DFT results

an isolated He⁰–I⁰ atom pair (most stable electronic state found, E = 0 for the dissociated atoms) was studied in scalar-relativistic ωB97M-V (remark: not checked against measurements), where its E_int at R = 0.35 Å equals 641.9 eV, its E_int at R = 0.4 Å equals 462.0 eV, its E_int at R = 0.45 Å equals 344.1 eV, its E_int at R = 0.5 Å equals 262.9 eV, its E_int at R = 0.6 Å equals 160.3 eV and its E_int at R = 0.7 Å equals 99.82 eV.
an isolated Te⁰–Cs⁰ atom pair (classical trajectories on the repulsive branch of the lowest potential curve found, Cs impinging on stationary Te, laboratory impact energy) was studied in scalar-relativistic r²SCAN (remark: not checked against measurements), where its −(1/N)(dE/dx)_n at E = 204 eV equals 663 eV Å², its −(1/N)(dE/dx)_n at E = 612 eV equals 1220 eV Å², its −(1/N)(dE/dx)_n at E = 2042 eV equals 2230 eV Å² and its −(1/N)(dE/dx)_n at E = 6125 eV equals 3520 eV Å².
[Zn(H2O)6]²⁺ + SO3²⁻ = [Zn(SO3)(H2O)5] + H2O (aqueous) (ligand, in any protonation state: sulfite) was studied in LC-ωPBE-D3(BJ)/SMD//B3LYP-D4 with no outer waters (remark: the same calculation in ωB97M-V/SMD missed its lab check; the method's mean absolute error on like measurements is 8.8 log units), where its log10 of the complex formation constant at 25 °C equals 15.3.
Within r2SCAN meta-GGA, a Sc dopant on a Si site in zinc-blende carborundum is found to have a net atomic charge of Sc from Bader analysis, defect charge state -1 of 1.72 e.
W(CO)6 adsorbed on bare anatase TiO2(101) (coverage 0.86 per nm², intact) was studied in rev-vdW-DF2//r²SCAN+rVV10 (remark: not checked against measurements), where its energy of adsorption, negative when adsorption is favorable equals -0.61 eV.
an adlayer of Me-amd on Al-terminated θ-CuAl2(001) (1.83 nm² cell, Me-amd: N,N'-dimethylacetamidinate) was studied in optB88-vdW//rev-vdW-DF2 (remark: not checked against measurements; the surface itself rearranges; a forced packing, past saturation), where its mean formation energy per adsorbate at 4.4 per nm², referenced to CH4(g), NH3(g) and H2(g) equals 3.37 eV.
A surface Ru atom (bonded to H, 6 Al and 4 Ru, and to Si of the adsorbate; 0.1 Å above the adsorbate-free surface's top heavy atom) beside reacted SiH2I2 (split into SiH (on Ru), H (on Ru), I (on Ru) and I (on Al and Ru)) on pristine RuAl(110) (at a coverage of 1.00/nm²) was studied in r²SCAN+rVV10 (remark: other products may be lower), where its d(Ru–H) equals 1.75 Å, its smallest bond length d(Ru–Al) equals 2.57 Å, its d_max(Ru–Al) equals 2.64 Å, its d_min(Ru–Ru) equals 2.96 Å, its maximum Ru–Ru bond length equals 3.05 Å and its Ru–Si bond length to the adsorbate equals 2.23 Å.
Within r²SCAN+rVV10, a surface Ga atom (bonded to 4 O; 0.4 Å below the surface's top heavy atom; one of 4 alike) of bare β-Ga2O3(010) (remark: the surface is metastable, as it has a lower form) is found to have a smallest bond length d(Ga–O) of 1.77 Å and a d_max(Ga–O) of 1.92 Å.
Within optB88-vdW on rev-vdW-DF2 geometries, an ordered monolayer of the thiol C11H24S (R-SH → RS* + H*, R = undecyl, H* on a surface anion) on bare monoclinic WO3(001) (3.69 molecules per nm², 2 per cell) (remark: this kind of calculation missed its lab check; such changes were mostly too negative; protons moved, so the layer isn't quite the equation's product) is found to have a coating-induced vacuum level shift without band bending of -1.91 eV.
Within DD-PBE0, amorphous indium gallium zinc oxide (In:Ga:Zn = 10:1:1 in atomic ratio) with interstitial chlorine (mean over sites, EF = Ec, versus ½Cl2) (remark: a learned potential made the glass; not checked against measurements) is found to have an energy required to form the defect in charge state -1 of -0.82 eV.
Within LAK, interstitial O in a stack of amorphous HfO2 and amorphous SiO2 between TiN(001) electrodes with 1.7 more O per nm² (3.2 Å inside the electrode from interface 1 (with the amorphous HfO2), 8.6×10¹³ per cm²) (remark: one site in one model; only its sign was checked against measurements) is found to have a Δφbn (positive if EWF rises) of -0.03 eV.
Within HSE06 ΔSCF on r²SCAN geometries, an O atom (neighbours Ga at 1.95 Å (which has 4 O), Ga at 1.99 Å (5 O), Zn at 2.01 Å (4 O), In at 2.23 Å (5 O)) in amorphous InGaZnO4 (cooled at 270 K/ps) (defect-free, quenched sample 4) (remark: not checked against measurements; a learned potential made the glass) is found to have an O 1s BE shift vs. mean O BE of the defect-free film of 0.19 eV.
An O atom (bonded to 1 In and 3 Zn; 3.50 Å from the defect) at an O vacancy holding two H (charge +2; as one H on metal and a hydroxyl; the missing O was bonded to 2 Ga and 1 Zn; nearest metals Ga at 1.8 Å, Zn at 1.9 Å, Ga at 2.0 Å, Ga at 3.2 Å and Ga at 3.4 Å) in amorphous multicomponent oxide with In, Ga and Zn cations in a mole ratio of 1:1:4 was studied in HSE06 on r²SCAN geometries (remark: such values missed their lab check; a learned potential made the glass), where its ¹⁷O QCC (C_Q) equals 3.68 MHz.
Within PBE0-D3(BJ)//ωB97X-D3(BJ), the gas-phase dissociation Si(tBu)F2 → SiF2 + tBu (remark: not checked against measurements) is found to have a 0 K bond dissociation energy of 1.47 eV.
An O atom (bonded to 1 Ga and 3 Zn; 3.55 Å from the defect) at interstitial H (charge -1; as a hydroxyl; nearest metals Ga at 2.3 Å, Ga at 2.5 Å, Ga at 2.6 Å, Zn at 3.1 Å and Zn at 3.1 Å) in amorphous GaZnO_x (Ga/Zn = 1/2) was studied in LAK on r²SCAN geometries (remark: such values missed their lab check; a learned potential made the glass; metals trap two of the electrons, and in HSE06 such forms are almost never as stable as charge +1), where its ¹⁷O QCC (C_Q) equals -2.86 MHz.
fluorite-type lutetium dihydride in #225 (cell and coordinates from the r²SCAN meta-GGA) was studied in HSE06 + Boltzmann transport with a constant relaxation time (remark: the same calculation in r2SCAN missed its lab check on Hall coefficients for a constant mean free path), where its ordinary Hall coefficient R0 in the weak-field limit at 295 K (negative for electron-like carriers) equals 0.006 ×10⁻¹⁰ m³/C.